Within r2SCAN+U shifted to the HSE06 gap, Mg₄CoO₅ (space group P1̄) is found to have a long-wavelength refractive index of 1.77, an electronic contribution to the dielectric constant of 3.13, an index of refraction n for 589 nm light of 1.79, a Δn (long-wavelength limit) of 0.003, a birefringence at 589 nm of 0.004 and an Abbe value of 52. SrAgSCl (space group R3̄m) was studied in r2SCAN+rVV10 shifted to the HSE06 gap, where its long-wavelength refractive index equals 2.10, its electronic contribution to the dielectric constant equals 4.40, its index of refraction n for 589 nm light equals 2.19, its Δn (long-wavelength limit) equals 0.031, its birefringence at 589 nm equals 0.049 and its Abbe value equals 13. Na₃Ho₃SnS₈ (space group R3̄m) was studied in r2SCAN shifted to the HSE06 gap, where its long-wavelength refractive index equals 2.27, its electronic contribution to the dielectric constant equals 5.17, its index of refraction n for 589 nm light equals 2.40, its Δn (long-wavelength limit) equals 0.166, its birefringence at 589 nm equals 0.193 and its direct-transition absorption onset at α = 1 × 10⁴ cm⁻¹ equals 1.88 eV. Ga₃O₃N (space group P1) was studied in r2SCAN shifted to the HSE06 gap, where its long-wavelength refractive index equals 1.86, its electronic contribution to the dielectric constant equals 3.47, its index of refraction n for 589 nm light equals 1.91, its Δn (long-wavelength limit) equals 0.013, its birefringence at 589 nm equals 0.016 and its direct-transition absorption onset at α = 1 × 10⁴ cm⁻¹ equals 2.88 eV.